r²SCAN predicts that orthorhombic CuNiV (space group Imm2, No. 44) (uniaxial strain ε = -1.5% along [001]) (remark: doubtful: it includes the strain energy of another functional's geometry) has an E(ε) − E(0) of 3.138 meV/atom.
r²SCAN predicts that orthorhombic Zr2SrBa3O8 (space group Amm2, No. 38) (uniaxial strain ε = -1.5% along [001]) has an E(ε) − E(0) of 2.229 meV/atom and a σ (uniaxial, tension positive) of -2.751 GPa.
PET-OMat-S (machine-learned potential) predicts that akimotoite (magnesium metasilicate) (uniaxial strain ε = +1% along [0001]) has an E(ε) − E(0) of 0.902 meV/atom and a σ (uniaxial, tension positive) of 3.147 GPa.
PET-MAD-S 1.6 (machine-learned potential) gives cubic Hf2SrBaO6 (space group Fm-3m, No. 225) (biaxial ε∥ = +0.5%, (111) plane) an E(ε) − E(0) of 0.701 meV/atom and an average in-plane stress (σxx + σyy)/2 (tensile > 0) of 1.559 GPa.
PBE+D3 gives rhombohedral GaAlO3 (space group R3c, No. 161) (biaxial ε∥ = -2%, (11-20) plane) an E(ε) − E(0) of 10.08 meV/atom and an average in-plane stress (σxx + σyy)/2 (tensile > 0) of -8.971 GPa.
r²SCAN predicts that orthorhombic AlGa6Sb7 (space group Imm2, No. 44) (biaxial ε∥ = +1%, (001) plane) has an E(ε) − E(0) of 1.540 meV/atom and an average in-plane stress (σxx + σyy)/2 (tensile > 0) of 0.887 GPa.
PET-OMAD-S+D3(BJ) (machine-learned potential) predicts that orthorhombic SbSI (antimony sulfide iodide) (space group Pnma, No. 62) (uniaxial strain ε = +0.75% along [001]) has an E(ε) − E(0) of 0.130 meV/atom and a σ (uniaxial, tension positive) of 0.218 GPa.
PET-MAD-S 1.6 (machine-learned potential) predicts that rhombohedral GaAl3O6 (space group R-3, No. 148) (biaxial ε∥ = +2%, (0001) plane) has an E(ε) − E(0) of 11.54 meV/atom and an average in-plane stress (σxx + σyy)/2 (tensile > 0) of 10.21 GPa.
PBEsol predicts that trigonal Mg4GeSiO8 (space group P3m1, No. 156) (ε_biax = +2.25% in the (10-10) plane, all other strains zero) (remark: doubtful) has an E(ε) − E(0) of 9.447 meV/atom.
GFN1-xTB (tight binding) gives tetragonal Al2AsP (space group P-4m2, No. 115) (uniaxial strain ε = -1.5% along [110]) an E(ε) − E(0) of 0.868 meV/atom and a σ (uniaxial, tension positive) of -0.844 GPa.
PET-OMat-S (machine-learned potential) predicts that NbMoRu6 (space group P4/mmm) (+3% biaxial strain in the (001) plane, other dimensions held) has an E(ε) − E(0) of 44.40 meV/atom and an average in-plane stress (σxx + σyy)/2 (tensile > 0) of 15.29 GPa.
SevenNet-l3i5 (machine-learned potential) gives an atomically thin sheet of MoS2 (molybdenum disulphide) (under an in-plane biaxial strain of +1.6%) an E(ε) − E(0) of 7.379 meV/atom and a mean normal membrane stress (tension positive) of 2.430 N/m.
WC gives monoclinic TaBiBa2O6 (biaxial ε∥ = -1.5%, (100) plane) an E(ε) − E(0) of 6.625 meV/atom and an average in-plane stress (σxx + σyy)/2 (tensile > 0) of -4.592 GPa.
SevenNet-0+D3(BJ) (machine-learned potential) predicts that cubic GeBr4 (germanium(IV) bromide) (space group P-43m, No. 215) (biaxial ε∥ = +3%, (001) plane) has an E(ε) − E(0) of 1.649 meV/atom and an average in-plane stress (σxx + σyy)/2 (tensile > 0) of 0.250 GPa.
PBE predicts that orthorhombic Zr3HfO8 (space group Pmm2, No. 25) (biaxial ε∥ = +0.8%, (100) plane) has an E(ε) − E(0) of 1.089 meV/atom and an average in-plane stress (σxx + σyy)/2 (tensile > 0) of 1.825 GPa.
PBE+D3(BJ) gives tetragonal CaSe2 (space group I4/mmm, No. 139) (uniaxial strain ε = +2% along [001]) an E(ε) − E(0) of 1.173 meV/atom and a σ (uniaxial, tension positive) of 0.759 GPa.